Calculated properties

[r2SCAN+rVV10] Sn2HfS4 (Pnma): E_f = -1.0 eV/atom
[r2SCAN+rVV10] W4Ta3GeSi13 (I4mm): E_f = -0.3 eV/atom
[vdW-DF-cx] SrSbSe2F (P4/nmm): E_f = -1.8 eV/atom
[r2SCAN+rVV10] InCdHgCuS4 (I-4): E_f = -0.6 eV/atom
[r2SCAN] Nb2GeSi2As (P4mm): E_f = -0.5 eV/atom
[r2SCAN] NH4GeBO4 (Pna2_1): E_f = -1.4 eV/atom
[r2SCAN] GaY4S3 (Pm-3m): E_f = -1.9 eV/atom
[HSE06] Ba(N3)F (P63/mmc): E_f = -1.2 eV/atom
[r2SCAN] SnAl2GaLiAs4 (P3m1): E_f = -0.5 eV/atom
[r2SCAN+D4] CdSb2Se2S2 (C2/m): E_f = -0.4 eV/atom
[r2SCAN] RuWB4 (P-6m2): E_f = -0.3 eV/atom
[r2SCAN+rVV10] IrBa6O2 (C2/c): E_f = -1.3 eV/atom